Within r2SCAN meta-GGA, NbAu₃ (No. 129) is found to have a density of states within about 0.2 eV of the Fermi level of 0.660 states/eV per atom.